Computed values

| Formula | Symmetry | Case | Functional | Remark | Result |
|---|---|---|---|---|---|
| gas-phase ion-pair dissociation e⁻ + GeH(NH2)3 → Ge(NH2)3⁺ + H⁻ + e⁻ | - | - | B2GP-PLYP-D3(BJ)//ωB97X-D3(BJ) | not checked against measurements | thermochemical onset at 0 K 8.88 eV |
| the gas-phase dissociative ionization e⁻ + GeMe2(CF3) → GeMe2⁺ + CF3 + 2 e⁻ | - | - | B2GP-PLYP-D3(BJ)//ωB97X-D3(BJ) | not checked against measurements | thermochemical onset at 0 K 9.92 eV |
| 2×1-reconstructed Ge(100) with both atoms of each dimer terminated by one H apiece | - | SiH3Cl adsorbed, 10 Pa gas pressure, 1.28 nm² cell | transition-state theory on rev-vdW-DF2//r2SCAN+rVV10 | not checked against measurements | log10(equilibrium coverage) of the molecularly adsorbed species at 250 °C, as a fraction of sites and with reactions neglected -9.4 |
| Ca-substituted polar orthorhombic ZrO2 with Ca on 3.12% of cation sites and 1.56% of the O sites vacant to compensate it | - | epitaxially strained to the (111) plane of the polar phase at -1% biaxial strain, in its own lowest-energy orientation, single Zr31CaO63 SQS | r2SCAN | not checked against measurements | energy relative to the polar orthorhombic Pca2_1 film 0.0 meV per formula unit |
| reaction SiH2I2* → SiHI2* + H* on Ru/Si-terminated CsCl-type RuSi(110) | - | - | harmonic transition-state theory on r2SCAN+rVV10//rev-vdW-DF2 | the same calculation in rev-vdW-DF2 missed its lab check on barriers; the barrier may be too low, as DFT didn't follow the whole path; it probably has a faster way to split; the saddle is mainly another motion than the bond's breaking | base-10 logarithm of the forward reaction rate constant in s⁻¹ at 200 °C 9.7; base-10 logarithm of the forward reaction rate constant in s⁻¹ at 300 °C 10.1; base-10 logarithm of the forward reaction rate constant in s⁻¹ at 400 °C 10.5; common logarithm of the rate constant of the back reaction in s⁻¹ per site, at 300 °C and unit coverages 6.3; log10 of the fraction of gas-phase collisions with the surface that lead to reaction at 300 °C 0.0 |
| low-density a-InGaZnO4 (ρ = 5.53 g/cm³) | - | O atom (bonded to 1 In and 2 Ga at 1.88 to 2.18 Å), sample 6, generated by quenching, no defect introduced | r2SCAN | such values missed their lab check; a learned potential made the glass | ¹⁷O quadrupolar coupling constant C_Q 3.97 MHz; η (EFG) 0.69 |
| organosilicate glass (SiCOH) with two methyl groups to three Si (modelled as Si27C18O45H54) | - | one Ne atom, at one cell's bottleneck, in a ring of 13 Si and 13 O atoms, centred 1.42 Å from the nearest atom of the undisturbed glass, closest contact Ne to H 2.31 Å | r2SCAN+rVV10 | not checked against measurements; the glass is a bond-switching model | permeation barrier (highest point on the lowest-barrier path through the glass, relative to the free gas) 0.10 eV; energy barrier for diffusion along the easiest path through the glass (highest point minus lowest-energy site) 0.26 eV; zero-point energy correction to the permeation barrier 0.02 eV |
| tetragonal Hf0.5Zr0.5O2 (P42/nmc) with cation sites 12.5% occupied by Mo and 6.25% vacant as charge compensation | - | unstressed, disorder represented by a single Zr14Hf12Mo4O64 quasirandom cell | r2SCAN+rVV10 | this method missed its lab check; the tetragonal cell is distorted, and is tetragonal only on average | ΔE vs. Pca2_1 -27.8 meV per formula unit |
| a single Ru adatom at a B step (with a triangular microfacet), with Ag in every third site of its edge, of Ru(0001) | - | - | transition-state theory on PBEsol | the same calculation in r2SCAN+rVV10 missed its lab check on barriers; the adatom is metastable, as it's lower once it enters or rearranges the surface; functionals disagree on its spin; the added element's arrangement is assumed | interlayer mass-transport rate per path, hopping mechanism, downward, at 25 °C 7.4e-06 s⁻¹; interlayer mass-transport rate per path, hopping mechanism, downward, at 100 °C 0.026 s⁻¹; interlayer mass-transport rate per path, hopping mechanism, downward, at 250 °C 280 s⁻¹; interlayer mass-transport rate per path, hopping mechanism, downward, at 400 °C 49000 s⁻¹ |
| a-SiO2 (normal density, bond-switching model) | - | one N2 molecule | PBE0-D3(BJ) on r2SCAN+rVV10 geometries | not checked against measurements; the glass is a bond-switching model | E(host + gas) − E(host) − E(free gas) at the most stable site (median of 5 cells) -0.27 eV |
| aqueous-phase F⁻ attack that cleaves the Si–N bond of the SiN_x model cluster Si(OH)3-NHSiH3 | - | no further explicit waters, etchant at 1 mol/L, associative path | ωB97M-V/SMD//B3LYP-D4 | this method missed its lab check; with so few waters the separated reactants lie too high, so the etchant seems too reactive | E_elec(RC) rel. to isolated reactants -56.9 kJ mol⁻¹; electronic energy of the first saddle point (Si–F bond formation) measured from the separated reactants -48.0 kJ mol⁻¹; electronic energy of the intermediate adduct with respect to the isolated reactants -86.9 kJ mol⁻¹; ΔE(TS2, Si–N cleavage + H transfer) vs. separated reactants 4.6 kJ mol⁻¹; ΔE_elec of the product complex vs. separated reactants -82.1 kJ mol⁻¹ |
| adsorbate-free Rh(111) | - | O atom (bonded to S) of intact adsorbed SO2, adsorbate coverage of 1.01 per nm² | RPBE ΔSCF on r2SCAN+rVV10 geometries | not checked against measurements | O 1s BE shift (after adding the work function of the surface without adsorbates, reference: O attached to S in SO2 vapor) -4.77 eV |
| gaseous IrO2H2 | - | name: dihydridodioxoiridium | binary-encounter-Bethe (BEB) theory on Hartree-Fock orbitals with an ωB97M-V threshold | not checked against measurements; its ionization threshold is unsure; Hartree-Fock's electronic state may differ from DFT's | electron-impact total ionization cross section (TICS) at 70 eV 7.44 Å²; electron-impact total ionization cross section (TICS) at 100 eV 7.62 Å²; electron-impact total ionization cross section (TICS) at 200 eV 6.54 Å²; electron-impact total ionization cross section (TICS) at 500 eV 4.10 Å²; electron-impact total ionization cross section (TICS) at 1000 eV 2.56 Å² |
| wurtzite AlN | P63mc | Al on N's site, charge +1, spin 3/2, about C3v symmetry, nucleus: Al with 3 N at 1.85 to 1.86 Å and 1 Al at 2.37 Å, 2.37 Å from the atom with the most spin, mean of 3 alike | HSE06 | - | quadrupole coupling constant CQ(²⁷Al) 8.41 MHz; quadrupole asymmetry parameter 0.09; spin density integrated over the atom's Voronoi cell 0.244 electrons; Ns↑ − Ns↓ in the atom's PAW sphere 0.024 electrons; site-projected net spin of p character (PAW sphere) 0.066 electrons; d-projected spin magnetization within the atom's PAW sphere 0.021 electrons |
| the aqueous equilibrium [Si(C6H4O2)2(OH)2]²⁻ + C6H6O2 ⇌ [Si(C6H4O2)3]²⁻ + 2 H2O | - | ligand, in any protonation state: catecholate | LC-ωPBE-D3(BJ)/SMD//B3LYP-D4 with no outer waters | not checked against measurements, and ωB97M-V/SMD's mean absolute error on binding constants is 8.1 log units | log10(Keq) at T = 25 °C 9.8 |
| cleavage of the Si–O bond by HF in water for the SiF3-OSiF3 cluster model of SiO2 | - | 3 additional explicit H₂O, etchant at 1 mol L⁻¹, associative reaction path | ωB97M-V/SMD//B3LYP-D4 | this method missed its lab check; the change with temperature is unreliable | activation free energy at 80 °C (largest rise from the reactants or any earlier minimum) 32.9 kJ mol⁻¹; lg(k/s⁻¹) per bond from Eyring theory at 80 °C and c(etchant) = 1 mol/L 8.0 |